Calculated properties

- the transition state of the gas-phase ligand exchange SnCl4 + GeH4 → SnHCl3 + GeH3Cl, singlet path: ωB97X-D3(BJ) incipient Ge–Cl bond distance 2.52 Å, Ge–Cl Mayer bond order (forming bond) 0.47
- pre-reaction complex of the gas-phase ligand exchange ScCl3 + GeH4 → ScHCl2 + GeH3Cl, singlet spin state: ωB97X-D3(BJ) d(Ge–Cl) for the bond formed by the reaction 3.64 Å, bond order (Mayer) of the Ge–Cl bond formed on going from reactants to products 0.00